| formula | space group | theory | remark | result |
|---|---|---|---|---|
| O4PSc | #63 | SevenNet-l3i5 (machine-learned potential) | - | shear modulus (VRH average) 55.96 GPa; VRH-averaged elastic modulus E 138.3 GPa; νH 0.236; vL (polycrystal) 7.153 km/s; S-wave velocity of the polycrystalline material 4.206 km/s; elastic-constant Debye temperature TD 602.2 K |
| Au5Ta | #12 | EAM (force field) | doubtful: it relaxed to a cell whose proportions differ from the given one's by over 8% | shear modulus (VRH average) 16.77 GPa; VRH-averaged elastic modulus E 48.48 GPa; νH 0.445; vL (polycrystal) 3.027 km/s; S-wave velocity of the polycrystalline material 0.952 km/s; elastic-constant Debye temperature TD 124.5 K |
| Sr4Pb4S4Te3Se | R3m | MACE-MPA-0 (machine-learned potential) | - | shear modulus (VRH average) 21.81 GPa; VRH-averaged elastic modulus E 54.72 GPa; c11 65.64 GPa; c12 20.87 GPa; c13 26.12 GPa; c33 56.92 GPa |
| Ag3Ba2S2Se2 | #139 | SevenNet-l3i5 (machine-learned potential) | - | shear modulus (VRH average) 15.36 GPa; VRH-averaged elastic modulus E 40.91 GPa; c11 89.51 GPa; c12 22.37 GPa; c13 28.99 GPa; c33 43.22 GPa |
| Sb2ScY | #59 | PET-MAD-S 1.6 (machine-learned potential) | - | shear modulus (VRH average) 35.62 GPa; VRH-averaged elastic modulus E 89.57 GPa; νH 0.257; vL (polycrystal) 4.389 km/s; S-wave velocity of the polycrystalline material 2.509 km/s; elastic-constant Debye temperature TD 274.3 K |
| Ta5Mn | Cmmm | PET-OMat-S (machine-learned potential) | - | shear modulus (VRH average) 49.40 GPa; VRH-averaged elastic modulus E 136.7 GPa; frequency of the highest optical mode at Γ in the computed cell 220.6 1/cm; νH 0.384; vL (polycrystal) 4.099 km/s; S-wave velocity of the polycrystalline material 1.780 km/s |
| AlGaSe4Te | #82 | PET-OMAD-S (machine-learned potential) | - | shear modulus (VRH average) 22.54 GPa; VRH-averaged elastic modulus E 51.31 GPa; frequency of the highest optical mode at Γ in the computed cell 364.5 1/cm; Al2TeSe4–Ga2TeSe4 mixing energy (I4/m endmembers as reference) 0.071 meV/atom; νH 0.138; vL (polycrystal) 3.241 km/s |
| CuF2O2PbSr | #63 | SevenNet-l3i5 (machine-learned potential) | - | shear modulus (VRH average) 34.65 GPa; VRH-averaged elastic modulus E 92.22 GPa; frequency of the highest optical mode at Γ in the computed cell 396.8 1/cm; Sr2CuO2F2–Pb2CuO2F2 mixing energy (I4/mmm endmembers as reference) -9.818 meV/atom; νH 0.331; vL (polycrystal) 4.522 km/s |